First-principles data

Q: What does PET-OMat-S (machine-learned potential) give for the point defect Pt_Ir in tetragonal Mg-Mo-Ir compound MgMoIr2 (P4/mmm, No. 123) (1 in every 16 substituted)?
A: The substitution energy is -0.5 eV.

Task: estimate the SOGGA result for the point defect Ge_B (site 2 of 2) in beta-CuB4O7 (1 in every 16 substituted) (remark: doubtful: it includes the strain energy of another functional's geometry).
Answer: substitution energy 3.3 eV

Q: What does HSE06 hybrid DFT give for the point defect Ga_Mo in A15 Mo3Sn (Pm-3n, No. 223) (1 in every 24 substituted)?
A: The substitution energy is 1.1 eV.

Task: estimate the HSE06+D3(BJ) result for the point defect P_S (site 1 of 2) in triclinic GaSH (P1, No. 1) (1 in every 8 substituted) (remark: doubtful: it includes the strain energy of another functional's geometry).
Answer: substitution energy 2.4 eV

Q: What does HSE06 hybrid DFT give for the point defect Ge_Bi in triclinic La6Bi2AsTe3 (P-1, No. 2) (1 in every 6 substituted)?
A: The substitution energy is 0.2 eV.

Q: What does HSE06 hybrid DFT give for the point defect Fe_Nb in tetragonal niobium oxide Nb4O5 (P4_2/nmc, No. 137) (1 in every 16 substituted) (remark: doubtful: the cells may be in different spin or electronic states, so their differences needn't come from the stated change)?
A: The substitution energy is 1.9 eV.

Task: estimate the DFT (PBEsol) result for the point defect N_C (site 4 of 5) in monoclinic niobium tungsten carbide Nb4W2C5 (C2, No. 5) (1 in every 15 substituted).
Answer: substitution energy -0.5 eV

Task: estimate the AM05 result for the point defect W_Zn in zinc-blende ZnS (1 in every 16 substituted) (remark: doubtful: it includes the strain energy of another functional's geometry).
Answer: substitution energy 4.8 eV

Q: What does DFT (PBEsol) give for the point defect O_C (next to 4 Hf and 2 Zr) in tetragonal hafnium zirconium carbide HfZr2C3 (I4/mmm, No. 139) (1 in every 15 substituted)?
A: The substitution energy is -4.3 eV.

Task: estimate the r²SCAN+rVV10 result for Ag substituting for Pt (next to 6 Zn) in La2Pt5Zn5 (Pmmm) (1 in 10).
Answer: substitution energy 1.2 eV

Q: What does r²SCAN+rVV10 give for the point defect P_O (site 2 of 2) in orthorhombic calcium magnesium oxide Ca2MgO3 (Immm, No. 71) (1 in every 15 substituted)?
A: The substitution energy is 7.2 eV.

Task: estimate the DFT (PBEsol) result for the point defect Zr_Hf in tetragonal ordered Hf0.2Ti0.8N (I4/mmm, No. 139) (1 in every 5 substituted).
Answer: substitution energy 0.1 eV

Q: What does rev-vdW-DF2 give for the point defect W_V in trigonal Ti3VC2P2 (P3m1, No. 156) (1 in every 4 substituted) (remark: doubtful: it includes the strain energy of another functional's geometry)?
A: The substitution energy is 0.5 eV.

Task: estimate the DFT (PBEsol) result for Ag substituting for Zn in LaPt2Zn3 (P6/mmm) (1 in 18) (remark: doubtful).
Answer: substitution energy 0.5 eV

Q: What does HSE06 hybrid DFT give for the point defect Pb_Zr (site 3 of 4) in tetragonal HfZr4CN4 (I4mm, No. 107) (1 in every 20 substituted)?
A: The substitution energy is 7.4 eV.

Q: What does PET-OMat-S (machine-learned potential) give for Al substituting for Zn in MnZnGa2 (P4/mmm) (1 in 8)?
A: The substitution energy is 0.0 eV.

Task: estimate the r²SCAN+rVV10 result for the point defect F_N in NbO-type MoN (1 in every 12 substituted).
Answer: substitution energy -2.4 eV

Task: estimate the DFT-LDA result for H substituting for O in rutile VO2 (P42/mnm) (1 in 16) (remark: doubtful: it includes the strain energy of another functional's geometry).
Answer: substitution energy 3.9 eV

Q: What does HSE06 hybrid DFT give for the point defect Fe_W (site 1 of 2) in orthorhombic niobium tungsten selenide NbW3Se8 (Imm2, No. 44) (1 in every 6 substituted) (remark: doubtful: it includes the strain energy of another functional's geometry)?
A: The substitution energy is 1.9 eV.

Q: What does r²SCAN+rVV10 give for the point defect P_O (next to 3 Nb) in R-Nb2O5 (C2/m, No. 12) (1 in every 30 substituted)?
A: The substitution energy is 6.8 eV.

Q: What does PET-OMat-S (machine-learned potential) give for the point defect Hf_Ti (13-fold site) in tetragonal Ti-Mn-Cu compound Ti4MnCu (P4/mmm, No. 123) (1 in every 16 substituted)?
A: The substitution energy is 0.3 eV.

Task: estimate the r2SCAN meta-GGA result for O substituting for N in Mn6FeGaN2 (Fm-3m) (1 in 8).
Answer: substitution energy -1.3 eV

Q: What does r2SCAN meta-GGA give for the point defect Al_Sn in monoclinic La-Pt-Sn compound LaPt3Sn (P2, No. 3) (1 in every 6 substituted)?
A: The substitution energy is -0.8 eV.

Task: estimate the r2SCAN meta-GGA result for the point defect Rh_Ti in ecandrewsite (ZnTiO3) (1 in every 8 substituted) (remark: doubtful: two programs disagree under PBEsol).
Answer: substitution energy 8.1 eV

Q: What does r2SCAN meta-GGA give for the point defect N_O (site 2 of 3) in monoclinic bismuth gallium oxide Bi3GaO6 (P2_1/c, No. 14) (1 in every 24 substituted) (remark: doubtful: it includes the strain energy of another functional's geometry)?
A: The substitution energy is 4.2 eV.

Q: What does DFT-LDA give for the point defect S_Se in hexagonal zirconium selenide Zr2Se (P6_3/mmc, No. 194) (1 in every 8 substituted) (remark: doubtful: it includes the strain energy of another functional's geometry)?
A: The substitution energy is -0.8 eV.

Task: estimate the DFT (PBEsol) result for the point defect Al_Zn in tetragonal lithium zinc gallium sulfide LiZn2GaS4 (I-42m, No. 121) (1 in every 8 substituted).
Answer: substitution energy 1.1 eV

Task: estimate the r2SCAN meta-GGA result for the point defect N_O (next to 3 Co and 1 Cu) in monoclinic copper cobalt chromium oxide Cu2CoCrO4 (C2/m, No. 12) (1 in every 16 substituted) (remark: doubtful).
Answer: substitution energy 3.2 eV

Task: estimate the optB88-vdW result for the point defect In_Sn in monoclinic SnGe6Se3Te4 (Cm, No. 8) (1 in every 4 substituted) (remark: doubtful: it includes the strain energy of another functional's geometry).
Answer: substitution energy 0.2 eV

Task: estimate the r²SCAN+SOC result for the point defect Cl_Se (next to 6 Pb) in monoclinic Pb4SnS3Se2 (Cm, No. 8) (1 in every 6 substituted) (remark: doubtful: it includes the strain energy of another functional's geometry).
Answer: substitution energy -0.4 eV

Task: estimate the r2SCAN meta-GGA result for the point defect Br_S (site 1 of 2) in monoclinic PbSnSSe (Cm, No. 8) (1 in every 9 substituted) (remark: doubtful).
Answer: substitution energy 0.1 eV

Task: estimate the WC result for the point defect Hg_Cd (next to 4 Te) in rhombohedral Mg2Cd2SeTe3 (R3m, No. 160) (1 in every 8 substituted) (remark: doubtful: it includes the strain energy of another functional's geometry).
Answer: substitution energy 0.4 eV